gray Se by r²SCAN+rVV10 and r²SCAN (remark: signs depend on the cell's orientation) => piezoelectric strain constant d11 -63.6 pC/N, piezoelectric strain constant d14 45.4 pC/N; vs expt.: piezoelectric coefficient d14 = 25 pC/N (trigonal, single crystal, resonance and wave methods)
CuAl3P2Se2 in P-4m2 by r2SCAN (remark: signs depend on the cell's orientation) => piezoelectric strain constant d15 0.3 pC/N, piezoelectric strain constant d31 0.4 pC/N
O5 V2 in #9 by r2SCAN (remark: signs depend on the cell's orientation) => piezoelectric strain constant d31 -1.6 pC/N, piezoelectric strain constant d32 -0.9 pC/N, piezoelectric strain constant d33 -26.1 pC/N, piezoelectric strain constant d35 -26.4 pC/N
Hf1 O8 Zr3 in #1 by r2SCAN (remark: signs depend on the cell's orientation) => piezoelectric strain constant d21 2.6 pC/N, piezoelectric strain constant d22 1.8 pC/N, piezoelectric strain constant d23 3.7 pC/N, piezoelectric strain constant d24 0.5 pC/N, piezoelectric strain constant d25 0.3 pC/N, piezoelectric strain constant d26 2.3 pC/N
Ag3 Au1 Se2 in #155 by r2SCAN (remark: signs depend on the cell's orientation) => piezoelectric strain constant d11 13.5 pC/N, piezoelectric strain constant d14 -13.6 pC/N
Al1 N2 Sc1 in #26 by r2SCAN (remark: signs depend on the cell's orientation) => piezoelectric strain constant d15 1.6 pC/N, piezoelectric strain constant d24 1.5 pC/N, piezoelectric strain constant d31 18.3 pC/N, piezoelectric strain constant d32 30.7 pC/N, piezoelectric strain constant d33 -70.4 pC/N
Cd1 Li2 O4 Si1 in #31 by r2SCAN (remark: signs depend on the cell's orientation) => piezoelectric strain constant d15 -6.9 pC/N, piezoelectric strain constant d24 -13.4 pC/N, piezoelectric strain constant d31 -5.3 pC/N, piezoelectric strain constant d32 -3.3 pC/N, piezoelectric strain constant d33 9.4 pC/N
Fe1 Ga1 S7 Tb3 in #173 by r²SCAN and HSE06 (remark: signs depend on the cell's orientation) => piezoelectric strain constant d14 -0.2 pC/N, piezoelectric strain constant d15 4.0 pC/N, piezoelectric strain constant d31 4.3 pC/N, piezoelectric strain constant d33 -13.5 pC/N
SrV3(BO3)4 in P1 by PBEsol+U (remark: signs depend on the cell's orientation) => piezoelectric strain constant d11 -0.6 pC/N, piezoelectric strain constant d12 -3.1 pC/N, piezoelectric strain constant d13 0.0 pC/N, piezoelectric strain constant d14 -2.0 pC/N, piezoelectric strain constant d15 0.4 pC/N, piezoelectric strain constant d16 -8.3 pC/N
Mg4 N12 P6 Se1 in #217 by r2SCAN (remark: signs depend on the cell's orientation) => piezoelectric strain constant d14 3.3 pC/N
V6O5F19 in Cm by r²SCAN+U+rVV10 and HSE06 (remark: signs depend on the cell's orientation) => piezoelectric strain constant d11 -4.0 pC/N, piezoelectric strain constant d12 8.4 pC/N, piezoelectric strain constant d13 -8.9 pC/N, piezoelectric strain constant d15 63.6 pC/N, piezoelectric strain constant d24 -2.7 pC/N, piezoelectric strain constant d26 0.6 pC/N
In1 Te1 in #187 by r²SCAN+rVV10 and r²SCAN (remark: signs depend on the cell's orientation) => piezoelectric strain constant d22 0.2 pC/N
As2P in Cm by r²SCAN+rVV10 and r²SCAN (remark: signs depend on the cell's orientation) => piezoelectric strain constant d11 -2.8 pC/N, piezoelectric strain constant d12 0.3 pC/N, piezoelectric strain constant d13 0.1 pC/N, piezoelectric strain constant d15 4.0 pC/N, piezoelectric strain constant d24 0.7 pC/N, piezoelectric strain constant d26 -4.1 pC/N
LiBeN2H5F4 in Pna21 by r2SCAN (remark: signs depend on the cell's orientation) => piezoelectric strain constant d15 0.6 pC/N, piezoelectric strain constant d24 -1.3 pC/N, piezoelectric strain constant d31 -6.3 pC/N, piezoelectric strain constant d32 -6.9 pC/N, piezoelectric strain constant d33 11.1 pC/N
Al1 Cr1 Mo1 O6 in #102 by r²SCAN+U and HSE06 (remark: signs depend on the cell's orientation) => piezoelectric strain constant d15 -4.7 pC/N, piezoelectric strain constant d31 -0.6 pC/N, piezoelectric strain constant d33 0.0 pC/N
Gd1 O24 Y15 in #5 by r²SCAN and HSE06 (remark: signs depend on the cell's orientation) => piezoelectric strain constant d14 0.0 pC/N, piezoelectric strain constant d16 0.1 pC/N, piezoelectric strain constant d21 0.0 pC/N, piezoelectric strain constant d22 0.1 pC/N, piezoelectric strain constant d23 0.0 pC/N, piezoelectric strain constant d25 0.0 pC/N
Ag2 Be1 Si1 Te4 in #82 by r²SCAN+rVV10 and r²SCAN (remark: signs depend on the cell's orientation) => piezoelectric strain constant d14 5.8 pC/N, piezoelectric strain constant d15 -0.2 pC/N, piezoelectric strain constant d31 -0.7 pC/N, piezoelectric strain constant d36 -2.4 pC/N
Sr2ZnGe2O7 melilite by r2SCAN (remark: signs depend on the cell's orientation) => piezoelectric strain constant d14 3.8 pC/N, piezoelectric strain constant d36 -0.9 pC/N
Bi12 O20 Sn1 in #197 by r2SCAN (remark: signs depend on the cell's orientation) => piezoelectric strain constant d14 37.0 pC/N
F5 Ga1 Mg1 in #20 by r2SCAN (remark: signs depend on the cell's orientation) => piezoelectric strain constant d14 -3.4 pC/N, piezoelectric strain constant d25 7.5 pC/N, piezoelectric strain constant d36 3.0 pC/N
F1 Na5 Nd4 O16 Si4 in #82 by r2SCAN (remark: signs depend on the cell's orientation) => piezoelectric strain constant d14 -0.8 pC/N, piezoelectric strain constant d15 -0.6 pC/N, piezoelectric strain constant d31 -0.3 pC/N, piezoelectric strain constant d36 -7.0 pC/N
Ag7 P1 S6 in #198 by r2SCAN (remark: signs depend on the cell's orientation) => piezoelectric strain constant d14 18.7 pC/N
C1 O1 S1 in #160 by r²SCAN+rVV10 and r²SCAN (remark: signs depend on the cell's orientation) => piezoelectric strain constant d15 2.5 pC/N, piezoelectric strain constant d22 3.7 pC/N, piezoelectric strain constant d31 1.0 pC/N, piezoelectric strain constant d33 8.0 pC/N
Al2 Ca1 O6 Si1 in #5 by r2SCAN (remark: signs depend on the cell's orientation) => piezoelectric strain constant d34 -0.6 pC/N, piezoelectric strain constant d36 0.2 pC/N
Ga1 In1 Se2 Te2 Zn1 in #1 by r²SCAN+rVV10 and r²SCAN (remark: signs depend on the cell's orientation) => piezoelectric strain constant d11 -1.5 pC/N, piezoelectric strain constant d12 0.7 pC/N, piezoelectric strain constant d13 0.2 pC/N, piezoelectric strain constant d14 3.6 pC/N, piezoelectric strain constant d15 -1.9 pC/N, piezoelectric strain constant d16 0.5 pC/N
Ba1 Ga2 Se6 Si1 in #1 by r²SCAN+rVV10 and r²SCAN (remark: signs depend on the cell's orientation) => piezoelectric strain constant d31 1.3 pC/N, piezoelectric strain constant d32 0.7 pC/N, piezoelectric strain constant d33 -7.1 pC/N, piezoelectric strain constant d34 -13.5 pC/N, piezoelectric strain constant d35 6.0 pC/N, piezoelectric strain constant d36 -5.2 pC/N
Zn3B7O13Cl in R3c by r2SCAN (remark: signs depend on the cell's orientation) => piezoelectric strain constant d15 -2.4 pC/N, piezoelectric strain constant d22 1.8 pC/N, piezoelectric strain constant d31 -0.3 pC/N, piezoelectric strain constant d33 1.9 pC/N
Hf2ON2 in P1 by r2SCAN (remark: signs depend on the cell's orientation) => piezoelectric strain constant d21 0.1 pC/N, piezoelectric strain constant d22 0.1 pC/N, piezoelectric strain constant d23 -0.3 pC/N, piezoelectric strain constant d24 -0.3 pC/N, piezoelectric strain constant d25 0.1 pC/N, piezoelectric strain constant d26 -0.6 pC/N
Hf1 Te5 in #8 by r²SCAN+rVV10 and r²SCAN (remark: signs depend on the cell's orientation) => piezoelectric strain constant d31 7.5 pC/N, piezoelectric strain constant d32 -1.2 pC/N, piezoelectric strain constant d33 5.4 pC/N, piezoelectric strain constant d35 -15.7 pC/N
Ni1 O24 P6 W3 in #1 by r²SCAN+U and HSE06 (remark: signs depend on the cell's orientation) => piezoelectric strain constant d31 2.3 pC/N, piezoelectric strain constant d32 2.1 pC/N, piezoelectric strain constant d33 -4.0 pC/N, piezoelectric strain constant d34 -1.0 pC/N, piezoelectric strain constant d35 1.2 pC/N, piezoelectric strain constant d36 -0.8 pC/N
Ge2 La6 Ru1 S14 in #143 by r2SCAN (remark: signs depend on the cell's orientation) => piezoelectric strain constant d11 0.0 pC/N, piezoelectric strain constant d14 1.1 pC/N, piezoelectric strain constant d15 5.7 pC/N, piezoelectric strain constant d22 -0.4 pC/N, piezoelectric strain constant d31 6.7 pC/N, piezoelectric strain constant d33 -10.9 pC/N
Be1 S2 Zn1 in #8 by r2SCAN (remark: signs depend on the cell's orientation) => piezoelectric strain constant d11 0.1 pC/N, piezoelectric strain constant d12 0.1 pC/N, piezoelectric strain constant d13 0.0 pC/N, piezoelectric strain constant d15 0.0 pC/N, piezoelectric strain constant d24 0.6 pC/N, piezoelectric strain constant d26 0.8 pC/N